First-principles data

| crystal | case | method | remark | energy of the adsorbed products relative to the separated reactants [eV] | reaction energy from the separated reactants to the separated products [eV] | desorption energy of the gaseous by-product [eV] |
|---|---|---|---|---|---|---|
| a-HfO2 (F coverage: 6.7 nm⁻²) | reaction F* + Hf(NEtMe)4 → NEtMe* + HfF(NEtMe)3 (Hf(NEtMe)4 = tetrakis(ethylmethylamido)hafnium), lateral cell area: 1.19 nm² | ωB97M-V//r2SCAN+rVV10 | not checked against measurements; one patch of a glass that a learned potential made; the slab has a lower form | -2.67 | -0.33 | 2.33 |